| Formula | Space group | System | Functional | Remark | Result |
|---|---|---|---|---|---|
| Rb2CaSn2Se4 | C2/m | - | HSE12 | - | computed lowest direct band-gap energy E_dir 1.439 eV |
| La3Pt2Si4 | C2/m | neutral antisite Pt on the Si sublattice (Pt(Si)) (next to 2 Pt and 1 Si), 27-atom supercell, referenced to the pure elements | OFR2 | doubtful: it includes the strain energy of another functional's geometry | E_f 0.2 eV |
| PbCd3S4 | Pm | - | DFT-LDA | - | computed widest gap in the density of states around E_F 1.020 eV; computed energy separation between the highest filled and lowest empty states 1.020 eV |
| Cs2TlCl5 | I4mm | (100) slab, film thickness 15.4 Å | SOGGA | doubtful: it includes the strain energy of another functional's geometry | surface energy per unit area 0.1 J m⁻² |